First-principles data

We ran PBEsol on VTiBa2S6 (P-3m1) (-1% equibiaxial strain in (0001)) and found that its net magnetic moment μ is 0.03 μ_B/atom.
We ran PBEsol on AgK5Te3 (P-62m) (in the K5AgSe3 lattice) and found that its calculated bandgap energy is 1.37 eV.